Simulation summary

crystal & space group & case & theory & remark & ΔE$_{sub}$ [eV] \\
\hline
Hf$_5$Si$_3$ & P6$_3$/mcm & lithium at the silicon position, 1 out of 12 & HSE06 & doubtful: it includes the strain energy of another functional's geometry & 3.4 \\
La$_4$Si$_2$Sb & I$\bar{4}$2d & gallium at the silicon position, 1 out of 8 & SevenNet-0 (machine-learned potential) & - & 0.5 \\
Pt$_5$InBi & P4/mmm & cadmium at the bismuth position, 1 out of 4 & PET-MAD-S 1.6 (machine-learned potential) & - & 0.1 \\
Pb$_2$Bi$_2$S$_3$Po$_2$ & P$\bar{3}$m1 & antimony at the polonium position, 1 out of 8 & vdW-DF-cx & doubtful: it includes the strain energy of another functional's geometry & 0.9 \\